Computed values

Task: estimate the HSE06 on r2SCAN geometries result for an In atom (bonded to 6 O; 3.31 Å from the defect) at interstitial H (charge -1; as a hydroxyl; nearest metals Zn at 2.2 Å, In at 2.3 Å, In at 2.4 Å, In at 2.6 Å and Zn at 2.7 Å) in indium zinc oxide (amorphous, 2 In per 1 Zn) (remark: such values missed their lab check, which had only other elements; a learned potential made the glass; it may ionize in a larger cell; metals trap two of the electrons, and in HSE06 such forms are almost never as stable as charge +1; includes a lasting rearrangement of the glass).
Answer: indium-115 quadrupolar coupling C_Q -115 MHz

Q: What does RPBE on r2SCAN geometries give for La diffusion by exchange with a vacancy in Mo3Si in Pm-3n, cubic (substituting for Mo, as a complex with a vacant Mo site) (remark: not checked against measurements)?
A: The vacancy–solute binding energy, positive for attraction is 2.95 eV.

Task: estimate the rev-vdW-DF2//r2SCAN+rVV10 result for AlEt3 adsorbed on bare hexagonal La2O3(0001) (non-dissociative adsorption, θ = 0.83 nm⁻²) (remark: not checked against measurements; counts from the monomer, though the vapour can be largely dimers).
Answer: E_slab+ads − E_slab − E_ads,free -2.11 eV

Q: What does PBEsol on HSE06 geometries give for Ca on Ga's site next to Hf on Ga's site in beta-Ga2O3 in C2/m (charge +1, spin 1/2, on the Ga site with 6 O at a mean 2.00 Å and the Ga site with 6 O at a mean 2.00 Å, about C1 symmetry, nucleus: Ga with 6 O at 1.93 to 2.07 Å, 2.07 Å from the atom with the most spin)?
A: The nuclear quadrupole coupling constant (NQCC) of gallium-69 is 10.1 MHz and the atomic spin population (Voronoi partitioning) is -0.004 electrons.

Q: What does r2SCAN ΔSCF give for an O atom (neighbours Ga at 1.87 Å (which has 4 O), Ga at 1.93 Å (4 O), Zn at 1.97 Å (3 O), Ga at 2.19 Å (5 O); 3.08 Å from the defect) at interstitial H (charge -1; as H on metal; nearest metals Zn at 1.6 Å, Zn at 2.2 Å, Zn at 2.4 Å, Zn at 2.8 Å and Ga at 2.8 Å) in gallium zinc oxide (amorphous, 1 Ga per 1 Zn) (remark: not checked against measurements; a learned potential made the glass; usually not the lowest form at this charge; includes a lasting rearrangement of the glass; without the cell's charged background, about 0.2 eV higher per unit of positive charge)?
A: The ΔBE(O 1s) relative to the O mean in the defect-free film is 0.59 eV.

Task: estimate the LAK on r2SCAN geometries result for an O atom (bonded to 4 In; 3.54 Å from the defect) at interstitial H (charge +1; as a hydroxyl; nearest metals Zn at 2.5 Å, In at 2.8 Å, In at 2.9 Å, In at 3.0 Å and In at 3.0 Å) in amorphous In-Ga-Zn-O (In:Ga:Zn = 10:1:1) (remark: such values missed their lab check; a learned potential made the glass; the structure isn't a minimum in HSE06; includes a lasting rearrangement of the glass).
Answer: nuclear quadrupole coupling constant C_Q of ¹⁷O 0.52 MHz

Q: What does r2SCAN on HSE06 geometries give for a complex of C-site O and Si-site Sc in 4H-SiC in P63mc, hexagonal (4H polytype, charge 0, spin 1/2, on the hexagonal site of C and the quasi-cubic site of Si, about C1 symmetry, nucleus: Si with 3 C at 1.86 to 1.87 Å, with the most spin)?
A: The atomic spin population (Voronoi partitioning) is 0.446 electrons.

Q: What does DFT (r2SCAN) give for Y on Ti's site in amorphous Ti35Al15N50 (mean over sites) (remark: not checked against measurements; a learned potential made the glass; only 1 site gave a value; sites were chosen for an easy hop of the host's atom)?
A: The defect-pair binding energy with a neighbouring V_Ti (positive: attractive, negative: repulsive) is 0.98 eV.

Task: estimate the DFT (r2SCAN) result for an O atom (bonded to 2 In and 2 Zn; 3.61 Å from the defect) at an O vacancy holding two H (charge +2; as one H on metal and a hydroxyl; the missing O was bonded to 3 In and 1 Zn; nearest metals Zn at 1.8 Å, In at 2.2 Å, In at 2.3 Å, In at 2.8 Å and In at 3.0 Å) in indium zinc oxide (amorphous, 1 In per 1 Zn) (remark: not checked against measurements; a learned potential made the glass; without the cell's charged background, about 0.2 eV higher per unit of positive charge; with the core hole its sign may differ).
Answer: initial-state O 1s core-level binding energy shift relative to the O average in the defect-free film 0.37 eV and defect-induced initial-state shift in the O 1s binding energy of the same atom 0.04 eV

Q: What does r2SCAN+rVV10 give for the reaction Ga* + F* + H(Me2amd)(g) → Ga(Me2amd)* + HF(g) (Me2amd = N,N'-dimethylacetamidinate) at a top Ga atom (originally bonded to 5 F) on GaF3 in amorphous form (cell area 1.39 nm²) (remark: not checked against measurements; one site of one small amorphous model)?
A: The reaction energy for uptake of the ligand is -0.77 eV.

Task: estimate the hybrid DFT (HSE06) result for a complex of Hf-site Ta and Hf-site Zr in monoclinic HfO2 (charge 0, spin 1/2, about C1 symmetry, nucleus: Hf with 7 O at 2.05 to 2.25 Å, 4.04 Å from the atom with the most spin) (remark: hardly checked against measurements for such a metal; the isotropic part lacks core polarization).
Answer: isotropic hyperfine coupling constant of ¹⁷⁷Hf 6.32 MHz and ¹⁷⁷Hf dipolar HFC A_dip (A∥ = A_iso + 2A_dip) 0.54 MHz

Task: estimate the r2SCAN with HSE06 band edges result for Mg-site Sr in MgZn7Se8 in F-43m, cubic (ordered structure, atoms exchanged with the bulk elements) (remark: not converged with the cell's size; not checked against measurements).
Answer: defect formation energy at mid-gap 0.10 eV and defect charge state q (EF at midgap) 0.00 e

Q: What does rev-vdW-DF2//r2SCAN+rVV10 give for the ligand transfer F* + Si(CH3)3(OCH3) → OCH3* + SiF(CH3)3, which hands OCH3 to a top Li atom (originally bonded to 5 F) on LiF surface with (100) orientation (cell area 1.18 nm²) (remark: not checked against measurements; a surface atom is also pulled from its site; the product has a lower form)?
A: The ΔE_rxn (separated reactants → separated products) is 2.40 eV and the desorption energy of the volatile product is 0.93 eV.

Task: estimate the hybrid DFT (HSE06) result for an O interstitial near the HfO2/GaN(0001) interface (depth 3.5 Å in a-HfO2 from interface 1 (Ga-face GaN (0001) against HfO2), coordinated by 3 Hf and 1 O at q = 0, by 4 Hf at q = -2) (remark: one site in one model).
Answer: spin-only total magnetic moment of the supercell, charge state 0 0.00 μB, shortest bond length of the O atom, to O, charge state 0 1.437 Å and Q(O) from IAO analysis, charge state 0 -0.42 e

Q: What does hybrid DFT (HSE06) give for a complex of substitutional B and substitutional Sn in cubic diamond (C) (charge 0, spin 1/2, about C3v symmetry, nucleus: C with 1 B at 1.54 Å, 3 C at 1.54 to 1.55 Å and 1 Sn at 2.56 Å, 1.54 Å from the atom with the most spin, mean of 3 alike)?
A: The smallest-magnitude principal value of the ¹³C hyperfine tensor is 1.65 MHz, the A(¹³C) principal value (second largest in magnitude) is -9.95 MHz, the principal ¹³C hyperfine coupling constant of largest magnitude is -11.3 MHz and the core-polarization correction to the ¹³C Fermi-contact hyperfine coupling is -2.95 MHz.

Task: estimate the RPBE on r2SCAN geometries result for Ge diffusion by exchange with a vacancy in WC in P-6m2, hexagonal (substituting for W, as a complex with a vacant W site) (remark: not checked against measurements).
Answer: vacancy–solute binding energy, positive for attraction 0.73 eV

Q: What does HISS give for V_O near the amorphous-Al2O3/ZnO(11-20) interface (z = 2.3 Å into a-Al2O3 (z = 0 at interface 2), bonding neighbors: 3 Al) (remark: one site in one model; not converged with the cell's size; the same calculation in HSE06 missed its lab check)?
A: The Fermi level position above the ZnO VBM where the stable charge state changes between +1 and 0 is 3.29 eV.

Task: estimate the hybrid DFT (HSE06) result for a regular Si-Si bond with added 2 H near the interface of SiO2 on Si0.5Ge0.5(001) strained to Si (1.6 Å into the Si0.5Ge0.5 from interface 1) (remark: one site in one model; one charge is only metastable; the passivant doesn't stay bonded at the defect; includes a wider rearrangement of the stack; its depth differs with its charge; this method missed its lab check).
Answer: Fermi level position above the Si0.5Ge0.5 VBM where the stable charge state changes between +2 and 0 -1.12 eV

Task: estimate the optB88-vdW//rev-vdW-DF2 result for additional H adatom on Al/Rh-terminated RhAl(110) already covered with 7.9 H per nm² (A = 1.01 nm²) (remark: the same calculation in rev-vdW-DF2 missed its lab check on clean surfaces).
Answer: formation energy referenced to gas-phase H2 -0.01 eV and change in adsorbate binding energy from the clean surface (positive = weakened, negative = strengthened) 0.42 eV

Task: estimate the harmonic transition-state theory on RPBE//rev-vdW-DF2 result for the dissociation of adsorbed HCl into adsorbed Cl and H on the Si-terminated NbSi2(10-12) surface precovered with 13.7 O per nm² (A = 1.53 nm²) (remark: the surface itself rearranges; the layer rearranges into a lower form than its reference; the layer has a lower arrangement that the search missed; counts from the reactant's rearranged layer; the top may be too high, as its layer is in a higher form than the reactant's; may include a further rebuilding of the surface; a lower path, on which other bonds change too, may exist; no saddle, as the path falls straight to the products).
Answer: log10 kb (s⁻¹ per site, unit coverages) at 300 °C -6.4

Task: estimate the PBEsol ΔSCF on r2SCAN+rVV10 geometries result for an N atom (in C2H6N; bonded to 2 C, and to 2 Pd of the surface) of the adsorbed product of the step Ti(NMe2)4 → Ti(NMe2)3* + NMe2* on bare Pd(111) (coverage 0.95 per nm²) (remark: not checked against measurements; the product may have lower forms).
Answer: N 1s BE shift vs. N bonded to 2 C and Ti in Ti(NMe2)4(g) (adsorbate-free surface WF added) 0.52 eV

Task: estimate the r2SCAN-D4//ωB97X-D3(BJ) result for the protolytic elimination of CH3OH from Hf(CH3O)2(OH)2 + H2O to form Hf(CH3O)(OH)3 in the gas phase (remark: the same calculation in ωB97M-V missed its lab check on transition metals' reaction enthalpies).
Answer: ΔH_rxn at 298 K 9.3 kJ/mol

Task: estimate the PBEsol ΔSCF on HSE06 geometries result for an O atom (bonded to 2 Si at 1.60 to 1.62 Å with an angle of 149°; 4.3 Å from the defect's centre; 4.2 Å into the amorphous SiO2 from the other interface) at interstitial H (charge -1; 5.3 Å into the amorphous SiO2 from the interface) in a stack of SiO2 on Si(001), 1.5% biaxial tensile strain (remark: atoms' shifts narrowly missed their lab check; one small model of the interface).
Answer: ΔEB(O 1s) relative to the same atom in the defect-free system -0.49 eV, O 1s ΔBE, initial-state part (with defect minus without, same atom) -0.50 eV and final-state (screening) contribution to the O 1s binding energy shift relative to the same atom in the defect-free structure 0.01 eV

Task: estimate the DFT-LDA result for Y-W co-doped m-HfO2 (P21/c), 6.25 cat% Y and 3.12 cat% W (zero stress, one Hf29Y2WO64 special quasirandom structure (SQS)).
Answer: εr^S (static, mean) 18.0, smallest principal component of the clamped static dielectric tensor 14.5, intermediate principal static κ at fixed strain 18.8 and highest principal component of the static clamped-strain permittivity 20.8